formula & case & method & remark & result \\
\hline
amorphous 5:1:3 indium-gallium-zinc oxide & H on metal at an O vacancy holding two H (charge 0) & HSE06 on r2SCAN geometries & such values missed their lab check, which had only other elements; a learned potential made the glass; some sites include a lasting rearrangement of the glass & size of the quadrupole coupling C_Q of ²H (mean over 12 sites) 0.057 MHz; size of the quadrupole coupling C_Q of ²H (lowest of 12 sites) 0.035 MHz; size of the quadrupole coupling C_Q of ²H (highest of 12 sites) 0.078 MHz; scatter (1σ) of the size of the quadrupole coupling C_Q of ²H (over 12 sites) 0.013 MHz \\
a-In-Zn-O (cation ratio In:Zn = 1:1) & H on metal at an O vacancy holding two H (charge +2) & DFT (r2SCAN) & such values missed their lab check, which had only other elements; a learned potential made the glass; some sites aren't minima in HSE06; some sites include a lasting rearrangement of the glass & size of the quadrupole coupling C_Q of ²H (mean over 7 sites) 0.045 MHz; size of the quadrupole coupling C_Q of ²H (lowest of 7 sites) 0.037 MHz; size of the quadrupole coupling C_Q of ²H (highest of 7 sites) 0.059 MHz; scatter (1σ) of the size of the quadrupole coupling C_Q of ²H (over 7 sites) 0.008 MHz \\
amorphous 3:1:1 indium-gallium-zinc oxide & H on metal at an O vacancy holding two H (charge 0) & LAK on r2SCAN geometries & such values missed their lab check, which had only other elements; a learned potential made the glass; some sites aren't minima in HSE06; some sites include a lasting rearrangement of the glass & size of the quadrupole coupling C_Q of ²H (mean over 16 sites) 0.067 MHz; size of the quadrupole coupling C_Q of ²H (lowest of 16 sites) 0.050 MHz; size of the quadrupole coupling C_Q of ²H (highest of 16 sites) 0.090 MHz; scatter (1σ) of the size of the quadrupole coupling C_Q of ²H (over 16 sites) 0.012 MHz; size of the quadrupole coupling C_Q of ²H (mean over the 3 sites where it's bonded to 1 In and 1 Ga) 0.079 MHz; size of the quadrupole coupling C_Q of ²H (mean over the 6 sites where it's bonded to 1 In and 1 Zn) 0.064 MHz \\